Calculated properties

Compound & Symmetry & System & Functional & Remark & Result \\
\hline
Q³ α-cristobalite SiO₂(101) surface (4.9 SiOH nm⁻²) & - & band of the Si-O stretch of O bonded to Si and Sn (mixed with the Sn-O stretch of O bonded to Si and Sn; one mode per cell) at the reacting site after the step Sn-O-H* + HfCl4 → Sn-O-HfCl3* + HCl (earlier: SnCl4 binds at O-H and loses Cl as HCl, then H2O replaces the grafted group's Cl with OH, releasing HCl (three times)), cell area 1.6 nm² & rev-vdW-DF2 & such values missed their lab check in r2SCAN+rVV10; the product may have lower forms & harmonic frequency ω 983 1/cm \\
HfO₂ & Pca2₁, #29 & complex formed by a vacant O site and a C substitutional on O (VO–CO), charge -2, at a 4-fold site of O, C1 symmetry, local vibrational mode: the only one & r2SCAN & its lab check passed, but had no case like this; may lie within the host's longitudinal optical band & harmonic frequency ω 833 1/cm; harmonic wavenumber ν̃ with the defect's carbon-12 atom replaced by carbon-13 808 1/cm \\
bare Ru(0001) & - & gain peak (mostly the antisymmetric C-H stretch of CH3 bonded to C; the higher in wavenumber of 2 such) in the infrared difference spectrum (after less before, reacting groups only, field normal to the surface, 20 cm-1 line width) of the step ZnEt2 → ZnEt* + Et*, 1.0 nm² cell & r²SCAN+rVV10 & such values missed their lab check in r2SCAN+rVV10; the product may have lower forms & harmonic frequency ω 3069 1/cm \\
bare Si(001)-2×1 & - & band of the wag of GeH2 bonded to Ge (mixed with the rock of GeH2 bonded to Ge; the lower in wavenumber of 2 such; one mode per cell) at the reacting site after the step Ge2H6(g) → Ge2H5* + H* (at the two atoms of one dimer (bare Si and bare Ge)), cell area 2.4 nm² & PBEsol & the product may have lower forms & harmonic frequency ω 469 1/cm \\
a-InGaZnO₄ terminated by OH at an areal density of 6.9 nm⁻² & - & band of the wag of CH2 bonded to C and Zn (mixed with the rock of CH3 bonded to C; one mode per cell) at the reacting site after the step O-H* + ZnEt2 → O-ZnEt* + C2H6, cell area 1.2 nm² & rev-vdW-DF2 & such values missed their lab check in r2SCAN+rVV10; one small patch, and a learned potential made the glass; the product may have lower forms & harmonic frequency ω 1156 1/cm \\
bare (111)-oriented Ir & - & band of the antisymmetric N-C stretch of CH3 bonded to N (the highest in wavenumber of 3 such; one mode per cell) at the reacting site after the step Ti(NMe2)4 → Ti(NMe2)3* + NMe2*, cell area 1.0 nm² & rev-vdW-DF2 & such values missed their lab check in r2SCAN+rVV10; the product may have lower forms & harmonic frequency ω 1142 1/cm \\
surface-hydroxylated α-Al₂O₃(0001) with bridge-bonded OH at an areal density of 15.3 nm⁻² & - & band of the Mo-Cl stretch of Cl bonded to Mo (the lower in wavenumber of 2 such; one mode per cell) at the reacting site after the step O-MoCl4* + H2O → O-MoCl3(OH)* + HCl (earlier: MoCl5 binds at O-H and loses Cl as HCl), cell area 1.4 nm² & rev-vdW-DF2 & such values missed their lab check in r2SCAN+rVV10; the product may have lower forms; less sure, as it couples to atoms that were held & harmonic frequency ω 300 1/cm \\
AlN(101̄0) surface with each top-layer Al capped by one NH₂ and each top-layer N by one H & - & band of the antisymmetric N-H stretch of hydrogen-bonded NH2 bonded to Al and Hf (one mode per cell) at the reacting site after the step N-H* + N-Hf(NH2)3* → (N)2Hf(NH2)2* + NH3 (earlier: HfCl4 binds at N-H and loses Cl as HCl, then NH3 replaces the grafted group's Cl with NH2, releasing HCl (three times)), cell area 0.9 nm² & r²SCAN+rVV10 & the product may have lower forms & harmonic frequency ω 3385 1/cm; harmonic frequency ω of the deuterated analog (D for H) 2497 1/cm \\
β-phase Si₃N₄ (0001) surface with areal densities of 6.0 NH₂/nm² and 6.0 NH/nm² & - & band of the bend of NH bonded to two Si (the higher in wavenumber of 2 such; 3 modes per cell) at the reacting site before the step N-H* + HfI4 → N-HfI3* + HI, cell area 1.5 nm² & PBEsol & such values missed their lab check in r2SCAN+rVV10 & intensity-weighted average harmonic wavenumber 1192 1/cm \\
Ge(100)-(2×1):H,OH (one of each per dimer, OH at the same end of every dimer in a row) & - & band of the Ge-O stretch of O bonded to Ge and Hf (mixed with the Hf-O stretch of O bonded to Ge and Hf; the lower in wavenumber of 2 such; one mode per cell) at the reacting site after the step O-H* + Hf(NMe2)4 → O-Hf(NMe2)3* + HNMe2, cell area 1.3 nm² & PBEsol & another conformer than in r2SCAN+rVV10; the product may have lower forms & harmonic frequency ω 319 1/cm \\
H-passivated 4H-SiC(0001) with one H per top-layer Si atom & - & band of the rock of CH3 bonded to N (mixed with the antisymmetric deformation of CH3 bonded to N; the highest in wavenumber of 3 such; 3 modes per cell) at the reacting site after the step Si-H* + Hf(NMe2)4 → Si-Hf(NMe2)3* + HNMe2, cell area 1.0 nm² & PBEsol & the product may have lower forms & intensity-weighted average harmonic wavenumber 1231 1/cm \\
bare (110)-oriented W & - & band of the C-C stretch of CH bonded to two C and W (the 2nd highest in wavenumber of 3 such; one mode per cell) at the reacting site after the step aniline → NHPh* + H* (aniline dissociates at a bond to H), cell area 1.1 nm² & r²SCAN+rVV10 & such values missed their lab check in r2SCAN+rVV10; the product may have lower forms & harmonic frequency ω 1292 1/cm; harmonic frequency ω of the deuterated analog (D for H) 1273 1/cm \\
GaAs(110) surface with each top-layer Ga capped by one OH and each top-layer As by one H & - & band of the antisymmetric Si-C stretch of CH3 bonded to Si (mixed with the rock of CH3 bonded to Si; 2 modes per cell) at the reacting site after the step O-H* + SiMe3(NMe2) → O-SiMe3* + HNMe2, cell area 1.4 nm² & PBEsol & the product may have lower forms & intensity-weighted average harmonic wavenumber 657 1/cm \\